First-principles data

NaCd [Pmmn] by DFT-LDA -> DOS within ~0.2 eV of E_F 0.360 states/eV per atom
CoPtGeSi [Pmc21] by DFT (PBEsol) -> DOS within ~0.2 eV of E_F 0.242 states/eV per atom
Ti2HfCN2 [P-3m1], (10-10)-oriented surface, 8.0 Å thick layer by WC -> DOS within ~0.2 eV of E_F 0.393 states/eV per atom
LaPd2Al2 [P4/nmm], (100)-oriented surface, 4.4 Å thick layer by DFT (PBEsol) -> DOS within ~0.2 eV of E_F 0.690 states/eV per atom
NiCu2, (010) film, about 7 Å thick, with Al for the outermost Cu by DFT (PBE) -> DOS within ~0.2 eV of E_F 0.502 states/eV per atom
ordered W0.5Mo0.5 [Cmmm], (010)-oriented surface, 4.5 Å thick layer by DFT (PBE) -> DOS within ~0.2 eV of E_F 1.029 states/eV per atom
Mn2ZnAl [P4/mmm], (110)-oriented surface, 5.7 Å thick layer by DFT (PBEsol) -> DOS within ~0.2 eV of E_F 0.834 states/eV per atom, spin polarization near the Fermi level -25.39 %, highest spin moment of any atom 3.052 μB
C54 TiGe2 [Fddd], (100)-oriented surface, 6.3 Å thick layer by PW91 -> DOS within ~0.2 eV of E_F 0.909 states/eV per atom